Simulation summary

r2SCAN gives Th2Co7 (R-3m) a heat of formation of -0.04 eV per atom. PBE predicts that rhombohedral Np3Pd2As2Te (R-3m, #166) has a heat of formation of -0.63 eV per atom. r2SCAN gives hexagonal SrPd3Al2 (P6/mmm, #191) a heat of formation of -0.86 eV per atom. r2SCAN+U predicts that orthorhombic KMnCl4 (Aea2, #41) has a heat of formation of -1.55 eV per atom. r2SCAN gives tetragonal Sr4Cu3ScO8 (P4/mnc, #128) a heat of formation of -2.35 eV per atom. r2SCAN gives rhombohedral Ca2ZrTeO6 (R3, #146) a heat of formation of -2.69 eV per atom. r2SCAN+rVV10 predicts that ZnGa4TcTe8 (P-4) has a heat of formation of -0.25 eV per atom. r2SCAN predicts that orthorhombic SbTeO5F (Imma, #74) has a heat of formation of -1.28 eV per atom.